First-principles data

We ran optB88-vdW//r2SCAN+rVV10 on dicarbonyl(methylcyclopentadienyl)(nitrosyl)molybdenum adsorbed on a full inhibitor layer of aniline (bound by aniline + OH* → C6H6N* + H2O; 4.5 per nm²), less one molecule per cell, on amorphous Al2O3 with 7.2 OH per 100 Å² of surface (1.11 nm² periodic slab model) (remark: not checked against measurements; one patch of a glass that a learned potential made; the slab has a lower form) and found that its molecular E_ads, negative for exothermic adsorption is -0.83 eV.
When gaseous WCp(CO)⁺ (triplet, cation of: carbonyl(cyclopentadienyl)tungsten) is calculated with B2GP-PLYP-D3(BJ)//ωB97X-D3(BJ), the quintet-state electronic energy with respect to the triplet state is 0.47 eV.
We ran PBE0-D3(BJ)//ωB97X-D3(BJ) on gaseous CuCp(C2H4) (name: (cyclopentadienyl)(ethylene)copper) (remark: not checked against measurements; the ion is at best metastable; a dipole-bound anion wouldn't show in this basis) and found that its adiabatic electron affinity (rearranged anion) is -0.14 eV.
We ran r²SCAN on an O atom (bonded to 1 In, 1 Ga and 1 Zn; 3.63 Å from the defect) at interstitial H (charge -1; as a hydroxyl; nearest metals Zn at 2.5 Å, Ga at 2.8 Å, In at 2.9 Å, Zn at 3.0 Å and Ga at 3.1 Å) in amorphous InGaZnO4 (cooled at 270 K/ps) (remark: such values missed their lab check; a learned potential made the glass; metals trap two of the electrons, and in HSE06 such forms are almost never as stable as charge +1; includes a lasting rearrangement of the glass) and found that its ¹⁷O quadrupole coupling constant (C_Q) is 4.88 MHz and its quadrupolar asymmetry parameter η_Q is 0.58.
When the gas-phase reaction WCl4 + NH3 → WCl3(NH2) + HCl is calculated with PBE0-D3(BJ) (remark: not checked against measurements; the saddle lies below the separated products; the barrier from the reactants' complex may be much higher), the ΔH‡ (298 K), one step, relative to separated reactants is 41.4 kJ mol⁻¹ and the single-step activation entropy from isolated reactants at T = 298 K, p = 1 bar is -134 J/(mol K).
When the band of the antisymmetric Si-H stretch of SiH3 bonded to Ge (2 modes per cell) at the reacting site after the step Si2H6(g) → SiH3* + SiH3* (at the two atoms of one dimer (bare Si and bare Ge)) on otherwise H-terminated Si(001)-2×1 (slab model with a cell area of 2.4 nm²) is calculated with r2SCAN+rVV10 (remark: the product may have lower forms), the average bond length for the stretching mode is 1.484 Å and the Cartesian force constant of the bonded pair projected onto the bond axis is 16.7 eV/Å².
We ran HSE06-D3(BJ)//r2SCAN+rVV10 on the etch step (*Ge)GeF3 + HF(g) → *GeH + GeF4(g) (HF breaking the last Ge-Ge back bond; once the site has reacted with 2 HF) on (100) germanium with a 2×1 dimer reconstruction and every dimer atom singly H-terminated (lateral cell size: 1.28 nm²) (remark: its k-points omit Γ, so the gap may be too wide) and found that its computed energy gap E_g of the thin slab with its surface states prior to the reaction is 1.85 eV, its HOMO level of the slab before the etch step (E_vac = 0) is -5.67 eV, its vacuum-referenced lowest unoccupied eigenvalue of the slab prior to the step is -3.82 eV and its computed band gap of the thin slab at the transition state, including surface states is 1.75 eV.
When Ti on In's site next to a vacancy of In in bixbyite In2O3 in Ia-3 (charge -1, spin 1/2, on the In site with 6 O at a mean 2.18 Å and the In site with 6 O at a mean 2.19 Å, about C1 symmetry, nucleus: O with 3 In at 2.11 to 2.12 Å, 3.04 Å from the atom with the most spin) is calculated with HSE06 (remark: this charge is never the stable one), the isotropic ¹⁷O HFCC is -9.17 MHz, the uniaxial hyperfine constant b of the oxygen-17 nucleus (A∥ = a + 2b) is -6.17 MHz, the ¹⁷O quadrupolar coupling constant C_Q is 3.23 MHz, the electric field gradient asymmetry parameter is 0.11, the spin density integrated over the atom's Voronoi cell is 0.035 electrons and the local s-channel spin population (PAW-sphere projection) is 0.001 electrons.
When the conversion of adsorbed Rh(acac)3 and adsorbed atomic oxygen into adsorbed Rh(CH3C(O)CHC(CH2)O)(acac)2 and adsorbed OH on Rh(111) (acac: acetylacetonate) is calculated with rev-vdW-DF2 (remark: this method missed its lab check; the barrier may be too low, as DFT didn't follow the whole path), the barrier height from the separately adsorbed reactants is 1.03 eV.
When CH2CO* dissociation to CH2C* + O* at the (10-15) surface of ruthenium is calculated with rev-vdW-DF2, the r(C···O) of the scissile bond in the transition structure is 1.76 Å, the ν_imag of the transition state (magnitude, slab frozen) is 494 cm^-1, the net Bader charge on the adsorbate in the activated complex is -1.09 e and the zero-point energy correction to the forward activation energy is -0.06 eV.
When an Er dopant on a Zn site (Er(Zn)) in zinc(II) oxide (ZnO) (charge state +1, free-carrier scattering neglected, defect concentration 1 × 10²⁰ cm⁻³, directionally averaged) is calculated with PBEsol (partly with r2SCAN force constants) + T-matrix and Boltzmann transport (remark: the same calculation in r2SCAN missed its lab check on dopants that give free carriers; the defect's scattering is probably a little low), the κ_lat at 300 K with the defect modeled as a pure force-constant perturbation is 33.2 W/(m·K).
We ran PBEsol + Boltzmann transport on fcc copper (100) surface with one adsorbed hydrogen atom per cell (surface unit cell of area 102 Å²) (remark: the same calculation in r2SCAN missed its lab check) and found that its 1 − p, with p the Fuchs specularity parameter (0 for specular reflection) is 0.183, its dρ/d(1/t) per surface in the thick-film limit is 2.10 μΩ cm nm, its diffuse scattering cross section per defect is 18.1 Å² and its added resistivity × thickness versus the clean surface, scaled to one defect per nm² is 2.07 μΩ cm nm.
We ran r2SCAN-D4//PBE0-D3(BJ) on the gas-phase reaction InEt2(hmds) + NH3 → InEt2(NH2) + SiMe3(NHSiMe3) (hmds: bis(trimethylsilyl)amido) (remark: not checked against measurements; the saddle lies below the separated products; the barrier from the reactants' complex may be much higher) and found that its ΔH‡ (298 K), one step, relative to separated reactants is -8.2 kJ mol⁻¹.
We ran PBEsol on Zn/Si co-doped zinc-blende AlN (4.17% Zn and 4.17% Si, as fractions of cation sites) (zero stress, one Al44Zn2Si2N48 special quasirandom structure (SQS)) (remark: not checked against measurements) and found that its lattice constant a is 4.375 Å.
We ran HSE06 ΔSCF on r2SCAN+rVV10 geometries on a surface O atom (bonded to Si, and to B of the adsorbate; 0.3 Å below the adsorbate-free surface's top heavy atom) beside the adsorbed product of the step O-BCl2* + H2O → O-BCl(OH)* + HCl (earlier: BCl3 binds at O-H and loses Cl as HCl) on (101) surface of α-cristobalite SiO2 with a single-silanol density of 4.9 nm⁻² (adsorbate coverage of 0.61 per nm²) (remark: its lab check passed, but had no case like this; the product may have lower forms) and found that its BE(O 1s) relative to E_vac of the surface prior to adsorption (single-line experimental calibration) is 538.43 eV and its O 1s relative binding energy (substrate line set to zero) is 0.48 eV.
When the second transition state in the aqueous oxidation of the Si-Ge bond of Si(GeH3)(OH)2-GeH3 (a cluster model of SiGe) by H2O2 with HCl (3 further explicit waters, etchant at 1 mol/L, its parts already together, multistep oxidation; at this point: Ge-O forms, Si-Ge breaks, O-O breaks and H transfer) is calculated with B3LYP-D4/C-PCM, the r(Si–Ge_leaving) is 2.511 Å and the magnitude of the imaginary wavenumber is 422 cm^-1.
We ran LC-ωPBE-D3(BJ)/SMD//B3LYP-D4 on Zn-O bond cleavage in Zn(OH)(H2O)2-OIn(OH)2(H2O) (a cluster model for In, Ga, Zn or Sn oxides such as IGZO or ITO) by aqueous HF (plus 3 explicit H2O, etchant conc. 1 M, route beginning with attachment of the incoming group to the metal) (remark: this method missed its lab check; includes the metal's uptake of water; the metal may hold too few waters; forms with a further bridge, which can be much lower, were left out) and found that its relative Gibbs energy of the pre-reactive complex (25 °C, separated reactants as zero) is -22.0 kJ mol⁻¹, its Gibbs energy of activation Δ‡G for TS1 measured from the isolated reactants (formation of the Zn-F bond, 25 °C) is -9.8 kJ mol⁻¹, its ΔG(INT) relative to isolated reactants (bond unbroken, new metal-bound group other than H₂O, T = 25 °C) is -35.2 kJ mol⁻¹, its free energy of the second transition state (Zn–O bond breaking) relative to the isolated reactants at 25 °C is -1.9 kJ mol⁻¹ and its Gibbs free energy of the product complex relative to the separated reactants at 25 °C is -16.1 kJ mol⁻¹.
We ran ωB97M-V//ωB97X-D3(BJ) on the gas-phase dissociation ZrF4(C2H4)⁺ (in loosely held pieces) → ZrF3(C2H4) + F⁺ (remark: not checked against measurements) and found that its dissociation energy D_0 is 13.33 eV.
When the reaction 1/2 F2(g) → F(surface) on initially clean InP(110) after adsorption of 8.2 F atoms per nm² (in-plane supercell area: 1.47 nm2) is calculated with RPBE//r2SCAN+rVV10 (remark: r2SCAN+rVV10 missed its lab check on metals; a rebuilt layer, which a real surface needn't reach), the avg. reaction energy, zero to current coverage is -3.08 eV and the average reaction energy from 5.4 per nm² to this coverage is -3.21 eV.
When a suspended 0.97 nm diameter [10-10]-oriented nanowire of tungsten monocarbide (WC) in P-6m2 (36 atoms/cell, cell formula W18C18) is calculated with r²SCAN, the fraction of bulk bonds broken in the ideal cut (bond cutoff 2.64 Å) is 24 % and the undercoordinated atom fraction (as cut, before relaxation) is 61 %.
We ran PBEsol on PrAlO3 with the perovskite structure (R-3c, cell relaxed at zero pressure, pseudocubic frame with a ≤ b ≤ c) and found that its a is 3.762 Å, its cell length b is 3.763 Å, its c lattice parameter is 3.763 Å and its volume per formula unit is 53.25 Å3.
When the WCl2(NH2) + Cl⁺ + 2e⁻ channel in the electron ionization of gas-phase WCl3(NH2) is calculated with CCSD(T)//ωB97X-D3(BJ) (remark: not checked against measurements), the 0 K thermochemical threshold energy is 16.58 eV.
When a vacancy of Al next to interstitial H in wurtzite AlN in P63mc (charge -2, atom: N with 1 H at 1.04 Å and 3 Al at 1.88 to 1.90 Å, 1.0 Å from the defect) is calculated with r2SCAN ΔSCF (remark: such values missed their lab check), the N 1s core-level binding energy shift from the defect-free crystal is -0.10 eV, the initial-state contribution to the N 1s core-level shift relative to the perfect crystal is -0.48 eV and the ΔE_B(N 1s) due to final-state effects (vs. the pristine host) is 0.38 eV.
When a single N atom adsorbed on the bare (001) surface of W2N in the tetragonal β-Mo2N structure is calculated with rev-vdW-DF2 (remark: the adatom is metastable, as it's lower once it enters or rearranges the surface; the surface is metastable, as it has a lower form), the adatom–W bond length (shortest) at the most stable site is 1.99 Å, the vertical adatom height in the most favourable adsorption site, referenced to the clean surface's outermost atom is 0.76 Å, the Bader charge at the most stable site is -1.24 e and the Hirshfeld spin moment (absolute value) of the adsorbed atom at its global-minimum adsorption site is 0.00 Bohr magnetons.
We ran RPBE//r2SCAN+rVV10 on the reaction OH(surface) + HCl(g) → Cl(surface) + H2O(g) on OH-terminated amorphous HfO2 (6.7 nm⁻² initially) after OH-to-Cl exchange of 5.0 nm⁻² (in-plane supercell area: 1.20 nm2) (remark: not checked against measurements; a rebuilt layer, which a real surface needn't reach; one patch of a glass that a learned potential made) and found that its avg. reaction energy, zero to current coverage is -0.23 eV and its average reaction energy from 3.3 per nm² to this coverage is 0.03 eV.
We ran RPBE//rev-vdW-DF2 on NbF5* + H* → NbF4* + HF* on Si-terminated NbSi2(10-12) (remark: the saddle is only one stage's, and another may be higher; the barrier may be too low, as DFT didn't follow the whole path; DFT didn't follow the whole path) and found that its barrier height from the separately adsorbed reactants is 1.55 eV.
We ran detailed balance with unit sticking on RPBE//rev-vdW-DF2 on SiH3Cl adsorbed on Ni-terminated δ-Ni2Si(100) (axes b < a < c) (remark: the same calculation in rev-vdW-DF2 missed its lab check on binding energies) and found that its log10 k_des (s⁻¹) at 200 °C is 5.8, its log10 k_des (s⁻¹) at 300 °C is 7.7 and its log10 k_des (s⁻¹) at 400 °C is 9.0.
We ran G₀W₀@r2SCAN + r2SCAN+rVV10 relaxation energies on Ge on Se's site in wurtzite CdSe in P63mc (remark: spin-orbit coupling matters here, and is left out; a charge may not be stable; an unsure finite-size correction; may be too deep; not converged with the cell's size; not checked against measurements) and found that its (4+/2+) thermodynamic transition level above the valence band edge is 0.28 eV.
When gaseous PO2 (name: phosphorus dioxide) is calculated with ωB97X-D3(BJ), the Hirshfeld charge on P is 0.56 e, the Hirshfeld charge on each O atom is -0.28 e, the P Hirshfeld spin population is 0.55 and the Hirshfeld spin density on each oxygen atom is 0.23.
When an Al dopant on a Si site (Al(Si)) in GeSi3 in P-4m2 (ordered alloy, host site 2g (neighbors: 2 × Si, 2 × Ge, ⟨d⟩ = 2.38 Å)) is calculated with HSE06, the r_min(Al–Si), charge state q = 0 is 2.42 Å and the magnitude of the Al displacement from its lattice site for defect charge 0 is 0.02 Å.
When an O atom (neighbours Zn at 2.05 Å (which has 4 O), In at 2.15 Å (6 O), In at 2.21 Å (5 O), In at 2.27 Å (6 O); 2.4 Å from the defect) at an O vacancy (charge +2; the missing O was bonded to 4 In; nearest metals In at 2.2 Å, In at 2.4 Å, In at 2.4 Å, In at 2.4 Å and Zn at 3.6 Å) in a-InGaZnO (In:Ga:Zn = 5:1:3) is calculated with HSE06 on r2SCAN geometries (remark: such values missed their lab check; a learned potential made the glass), the ¹⁷O quadrupole coupling constant (C_Q) is 2.72 MHz and the quadrupolar asymmetry parameter η_Q is 0.39.
When one added water molecule (whole or as two hydroxyls) in amorphous Ga-Zn oxide (Ga:Zn = 2:1) (at a site beside a void where it rests at charge 0 as two hydroxyls, with O bonded to Zn at 1.98 Å, Zn at 2.31 Å, and O bonded to Ga at 1.91 Å, Zn at 1.98 Å) is calculated with HISS (remark: a learned potential made the glass; not checked against measurements, and a related check on crystals missed; one site in one model; includes a lasting rearrangement of the glass), the energy difference ΔE (two hydroxyls minus intact molecule) is 0.00 eV.